Crystal	Symmetry	Method	Result
IrMn3	P4/mmm	DFT-r2SCAN	density of states at the Fermi energy 0.46 per eV per atom
Au2ScO4	C2/c	DFT-r2SCAN	shortest Au–O bond length 2.01 Å; shortest Sc–O bond length 2.20 Å
Ag5Ca4Zn2	P2/m	DFT-r2SCAN	Bader partial charge averaged over Ca sites 1.38 e; Bader partial charge averaged over Ag sites -0.87 e; Bader partial charge averaged over Zn sites -0.60 e
MoTa2V3	R-3m	DFT-r2SCAN	avg. Im ε_inter for λ from 800 to 2500 nm 38
Cs2IrOCl5	Cmcm	r2SCAN+rVV10	volume 27.4 Å³ per atom
F8SiSr2	C2/m	DFT-r2SCAN	volume 14.1 Å³ per atom
AgPd14Zr	P4/mmm	DFT-r2SCAN	electron occupation of the 4d subshell per zirconium atom 2.7; occupied Zr 4d band center relative to the Fermi level -3.20 eV; electron occupation of the 4d subshell per palladium atom 9.3; occupied Pd 4d band center relative to the Fermi level -2.49 eV; electron occupation of the 4d subshell per silver atom 9.8; occupied Ag 4d band center relative to the Fermi level -4.29 eV
CuF5Pd	Immm	DFT-HSE06	calculated band gap 1.40 eV